1. K$_{2}$S$_{2}$O$_{5}$ [P2$_{1}$/m, no. 11]: hybrid DFT (HSE06) shortest distance from K to its first shell of neighbours 2.735 Å, longest distance from K to its first shell of neighbours 3.025 Å
2. K$_{4}$H$_{2}$ClBr [P2/m, no. 10]: DFT (r2SCAN) shortest distance from K to its first shell of neighbours 2.915 Å, longest distance from K to its first shell of neighbours 3.201 Å